DFT results

Calculations on a neutral Ni vacancy in CoNi2Al3 [P-3m1] (36-atom cell, from the pure elements) with PET-OMat-S (machine-learned potential) yield a formation energy of 1.07 eV.

With PET-OMat-S (machine-learned potential), we obtain for a neutral N vacancy (site 6 of 16) in Si2GeN4 [P1] (28-atom cell, from the pure elements) a formation energy of 5.02 eV.

With rev-vdW-DF2, we obtain for a neutral Se monovacancy (site 1 of 3) in Pt₂Se₆Ti [P3̄m1, No. 164] (36-atom supercell, elemental reference states) (remark: doubtful: it includes the strain energy of another functional's geometry) a formation energy of 1.86 eV.

With LDA, we obtain for a neutral Se monovacancy (next to 2 Ge and 1 Sn) in GeSe₆Sn₂ [C2/m, No. 12] (27-atom supercell, elemental reference states) (remark: doubtful: it includes the strain energy of another functional's geometry) a formation energy of 0.63 eV.

Calculations on a neutral Co-on-Ge antisite in Co4GeSi3 [R3] (32-atom cell, from the pure elements) with PBE yield a formation energy of 1.02 eV.

Calculations on neutral interstitial Ga in ordered Ga₀.₂Al₀.₈P [Imm2, No. 44] (30-atom supercell, elemental reference states) with PBEsol yield a formation energy of 3.13 eV.

Calculations on neutral interstitial As in AsCa₂H [P4/mmm, No. 123] (32-atom supercell, elemental reference states) with optB88-vdW (remark: doubtful: it includes the strain energy of another functional's geometry) yield a formation energy of 1.68 eV.

Calculations on a neutral Al monovacancy in ordered Ga₀.₅Al₀.₅P [P3m1, No. 156] (36-atom supercell, elemental reference states) with PBEsol yield a formation energy of 4.85 eV.